Calculated properties

[PET-OMAD-S (machine-learned potential)] MoRu5 (P-62m): ΔE_f = -0.02 eV per atom
[PET-OMat-S (machine-learned potential)] BaMg2Zn2 (Cmmm): G_VRH = 12.66 GPa, E_Hill = 32.50 GPa, Voigt-Reuss-Hill Poisson ratio ν_VRH = 0.284, longitudinal wave speed c_L in a polycrystal = 3.252 km/s, S-wave velocity of the polycrystalline material = 1.786 km/s, Debye temperature Θ_D from the average sound velocity = 198.8 K
[HISS] Ag6SbAsO8 (P23): G_VRH = 14.45 GPa, E_Hill = 40.78 GPa, highest phonon frequency at q = 0 for the cell used in the calculation = 832.6 cm^-1, Voigt-Reuss-Hill Poisson ratio ν_VRH = 0.411, longitudinal wave speed c_L in a polycrystal = 3.794 km/s, S-wave velocity of the polycrystalline material = 1.472 km/s
[optB88-vdW] SnHf2S2Se4 (C2): ΔE_f = -1.14 eV per atom